First-principles data

Formula & Space group & Case & Functional & Result \\
\hline
monoclinic AgCrO$_2$ (silver chromite) & C2/m, monoclinic & -1.5% biaxial strain in the (010) plane & GGA-PBEsol & longest distance from Cr to its first shell of neighbours 1.969 Å; strain normal to the (010) plane 1.208 % \\
orthorhombic Cr$_3$B$_4$ & Immm, orthorhombic & -1% biaxial strain in the (001) plane & GGA-PBE & longest distance from Cr to its first shell of neighbours 2.333 Å; strain normal to the (001) plane 0.546 % \\
NbCr2Si6 & C222 & - & GGA-PBE & longest distance from Cr to its first shell of neighbours 2.681 Å \\
orthorhombic CrO$_3$ (chromium trioxide) & Ama2, orthorhombic & -0.8% biaxial strain in the (010) plane & PBE+D3(BJ) & longest distance from Cr to its first shell of neighbours 1.754 Å; strain normal to the (010) plane 0.782 % \\
monoclinic Co$_2$Pd$_3$CrO$_6$ & C2/m, monoclinic & +0.75% biaxial strain in the (001) plane & GGA-PBEsol & longest distance from Cr to its first shell of neighbours 1.942 Å; strain normal to the (001) plane -0.438 % \\
monoclinic CrMoSb$_4$ & P2, monoclinic & -1% biaxial strain in the (010) plane & GGA-PBE & longest distance from Cr to its first shell of neighbours 2.723 Å; strain normal to the (010) plane 0.816 % \\
monoclinic FeCrB$_8$ & P2/m, monoclinic & -1.5% uniaxial strain along [100] & GGA-PBEsol & longest distance from Cr to its first shell of neighbours 2.220 Å; mean transverse strain 0.255 % \\
orthorhombic CrV$_3$O$_8$ & Cmmm, orthorhombic & +1.5% biaxial strain in the (001) plane & GGA-PBEsol & longest distance from Cr to its first shell of neighbours 1.945 Å; strain normal to the (001) plane -1.146 % \\
monoclinic Ru$_3$Cr$_3$P$_2$ & Pm, monoclinic & +1% biaxial strain in the (010) plane & GGA-PBEsol & longest distance from Cr to its first shell of neighbours 2.915 Å; strain normal to the (010) plane -1.020 % \\
orthorhombic CrSBr (chromium sulfide bromide) & Pmmn, orthorhombic & at 6 GPa & rev-vdW-DF2 & longest distance from Cr to its first shell of neighbours 2.457 Å; change in volume -13.37 % \\
orthorhombic TaCrS$_4$ & Cmmm, orthorhombic & -1.5% uniaxial strain along [010] & GGA-PBEsol & longest distance from Cr to its first shell of neighbours 2.332 Å; mean transverse strain 0.262 % \\
orthorhombic ZrTiCrN$_3$ & Imm2, orthorhombic & - & GGA-PBE & longest distance from Cr to its first shell of neighbours 2.198 Å \\
orthorhombic TaTi$_2$CrC$_4$ & Cmmm, orthorhombic & -1% uniaxial strain along [001] & GGA-PBE & longest distance from Cr to its first shell of neighbours 2.131 Å; mean transverse strain 0.210 % \\
monoclinic CrCsP$_2$Te$_7$ & C2, monoclinic & -2% uniaxial strain along [100] & GGA-PBE & longest distance from Cr to its first shell of neighbours 2.748 Å; mean transverse strain 0.714 % \\
orthorhombic CrMoW$_2$C$_4$ & Pmm2, orthorhombic & -1.5% biaxial strain in the (001) plane & GGA-PBEsol & longest distance from Cr to its first shell of neighbours 2.110 Å; strain normal to the (001) plane 0.993 % \\
CsCrP2Se7 & C2 & -0.5% uniaxial strain along [100] & GGA-PBE & longest distance from Cr to its first shell of neighbours 2.560 Å; mean transverse strain 0.159 % \\
orthorhombic NbCrS$_4$ & Cmmm, orthorhombic & -0.75% biaxial strain in the (001) plane & GGA-PBEsol & longest distance from Cr to its first shell of neighbours 2.332 Å; strain normal to the (001) plane 0.643 % \\
orthorhombic Fe$_2$Cr$_2$TiZr & Amm2, orthorhombic & -2% biaxial strain in the (010) plane & GGA-PBE & longest distance from Cr to its first shell of neighbours 2.538 Å; strain normal to the (010) plane 2.028 % \\
monoclinic PtCrS$_4$ & P2/m, monoclinic & +3% biaxial strain in the (100) plane & rVV10 & longest distance from Cr to its first shell of neighbours 2.431 Å; strain normal to the (100) plane -2.973 % \\
orthorhombic CrReO$_4$ & Immm, orthorhombic & +2.25% uniaxial strain along [001] & GGA-PBE & longest distance from Cr to its first shell of neighbours 2.164 Å; mean transverse strain -0.319 % \\
monoclinic V$_2$MnCrO$_8$ & C2/m, monoclinic & -1% biaxial strain in the (001) plane & LDA & longest distance from Cr to its first shell of neighbours 1.943 Å; strain normal to the (001) plane 0.839 % \\
orthorhombic Fe$_2$Cr & Fmmm, orthorhombic & +1% biaxial strain in the (001) plane & GGA-PBEsol & longest distance from Cr to its first shell of neighbours 2.429 Å; strain normal to the (001) plane -0.786 % \\
monoclinic Cr$_3$Nb$_2$Hf$_3$N$_8$ & Pm, monoclinic & +3% biaxial strain in the (100) plane & GGA-PBEsol & longest distance from Cr to its first shell of neighbours 2.192 Å; strain normal to the (100) plane -1.982 % \\
orthorhombic CrTi$_2$N$_3$ & Immm, orthorhombic & -1.6% biaxial strain in the (001) plane & GGA-PBEsol & longest distance from Cr to its first shell of neighbours 2.060 Å; strain normal to the (001) plane 1.191 % \\